Simulation summary

At the PBE+D3 level, antifluorite Na2O (at 10 GPa) (remark: doubtful) shows a hole mass (harmonic mean over directions) of 1.448 m_e.
At the DFT (r2SCAN) level, In2AlSbAs2 in I-4m2, tetragonal shows a hole mass (harmonic mean over directions) of 0.094 m_e.
At the DFT (r2SCAN) level, TiSiC2 in P-4m2 shows a hole mass (harmonic mean over directions) of 1.225 m_e.
According to DFT (PBEsol), GaAl2BN4 in I-42m, tetragonal (-0.8% biaxial strain in the (100) plane) has a hole mass (harmonic mean over directions) of 0.593 m_e, a shear modulus (Hill average) of 147.2 GPa, a Young's modulus (Hill average) of 366.2 GPa, an energy relative to the unstrained cell of 1.499 meV/atom and a mean in-plane stress, positive in tension of -2.987 GPa.
At the revPBE level, CaAl2C2 in P-3m1, trigonal shows a hole mass (harmonic mean over directions) of 0.472 m_e.
At the DFT (PBEsol) level, YScN2 in P3m1, trigonal shows a hole mass (harmonic mean over directions) of 0.433 m_e, a shear modulus (Hill average) of 50.91 GPa, a Young's modulus (Hill average) of 136.4 GPa, an elastic constant C11 of 193.9 GPa and an elastic constant C12 of 150.3 GPa.
At the DFT (PBE) level, fluorite-type BaF2 (remark: doubtful) shows a hole mass (harmonic mean over directions) of 3.966 m_e.
According to WC, BN in F-43m, cubic (-0.5% biaxial strain in the (111) plane) has a hole mass (harmonic mean over directions) of 0.523 m_e.
At the PBEsol+D3(BJ) level, zinc-blende CdSe in F-43m shows a hole mass (harmonic mean over directions) of 0.124 m_e. In the lab, CdSe (P63mc) shows a hole mass of 0.6 m_e (density-of-states).
According to mBJ+SOC, ordered Ge0.5Si0.5C in P-4m2, tetragonal (-0.5% uniaxial strain along [001]) has a hole mass (harmonic mean over directions) of 0.445 m_e.
According to PW91, InBN2 in P-4m2 has a hole mass (harmonic mean over directions) of 0.318 m_e.
According to PBE+D4, cubic diamond (C) (-0.8% uniaxial strain along [001]) has a hole mass (harmonic mean over directions) of 0.338 m_e, an energy relative to the unstrained cell of 1.186 meV/atom and a uniaxial stress, positive in tension of -8.426 GPa. In experiments on C (diamond, Fd-3m), the hole mass is 1.1 m_e (single crystal, effective mass from Hall data, natural p-type, Hall measurements).
At the PBE+D4 level, cubic BAs in F-43m (+3% biaxial strain in the (001) plane) shows a hole mass (harmonic mean over directions) of 0.213 m_e, an energy relative to the unstrained cell of 22.17 meV/atom and a mean in-plane stress, positive in tension of 8.381 GPa.
At the DFT (PBE) level, LiPN2 in I-42d, tetragonal (-1% uniaxial strain along [100]) (remark: doubtful) shows a hole mass (harmonic mean over directions) of 1.299 m_e.
According to DFT (r2SCAN), dolomite CaMgC2O6 in R-3 (-2% biaxial strain in the (0001) plane) (remark: doubtful) has a hole mass (harmonic mean over directions) of 3.890 m_e.
According to vdW-DF-cx, zinc-blende SnC in F-43m, cubic has a hole mass (harmonic mean over directions) of 0.162 m_e.
At the DFT (LDA) level, SrFI in P4/nmm (remark: doubtful) shows a hole mass (harmonic mean over directions) of 0.790 m_e.
At the PBEsol+U level, TiSiO4 in I-4m2, tetragonal (remark: doubtful) shows a hole mass (harmonic mean over directions) of 3.539 m_e.
According to DFT (PBEsol), KYTe2 in R-3m, rhombohedral (on the lattice of KLaTe2) has a hole mass (harmonic mean over directions) of 0.349 m_e.
According to PW91, 3C-GaP (at 1 GPa) has a hole mass (harmonic mean over directions) of 0.209 m_e. As measured, GaP (F-43m) at ambient pressure has a hole mass of 0.5 m_e (mean value).
According to rev-vdW-DF2, rock-salt CaO in Fm-3m, cubic (+0.8% uniaxial strain along [111]) has a hole mass (harmonic mean over directions) of 0.834 m_e, an energy relative to the unstrained cell of 0.532 meV/atom and a uniaxial stress, positive in tension of 1.527 GPa.
According to DFT (LDA), Cs2AgBiCl6 double perovskite in Fm-3m, cubic has a hole mass (harmonic mean over directions) of 0.387 m_e.
At the GLLB-SC level, ordered Ga0.5Al0.5P in P-4m2, tetragonal shows a hole mass (harmonic mean over directions) of 0.318 m_e.
At the r2SCAN+D4 level, B2PSb in R3m, rhombohedral (+1.5% uniaxial strain along [0001]) shows a hole mass (harmonic mean over directions) of 0.244 m_e, an energy relative to the unstrained cell of 3.187 meV/atom and a uniaxial stress, positive in tension of 4.684 GPa.